DFT results

r2SCAN+rVV10 run on diindium selenide in P6_3/mmc finished: mean Bader basin volume (In) = 25.6 Å³, mean Bader basin volume (Se) = 31.1 Å³
r2SCAN run on La2MgNi2Al3 in Cm finished: mean Bader basin volume (La) = 24.3 Å³, mean Bader basin volume (Mg) = 8.8 Å³, mean Bader basin volume (Ni) = 27.0 Å³, mean Bader basin volume (Al) = 17.0 Å³